At the r2SCAN+rVV10 level, the reaction Zr-O + NH3 → Zr-NH2 + H-O of one molecule with one Zr-O bond in ZrSiO4 in the amorphous state (at one 2.24 Å bond picked as typical, with the attacked Zr bonded to 6 O, and the leaving O to 1 Si and 2 Zr at angles of 106° and 129° to the bond, before the molecule comes) (remark: a learned potential made the glass) shows a partial charge of the attacked zirconium from Bader analysis of 2.66 e and a QTAIM charge of the leaving O atom of -1.52 e.